compound; space group; method; volume per atom [Å³ per atom]
NaNb3N4; P63/mmc; r2SCAN; 11.3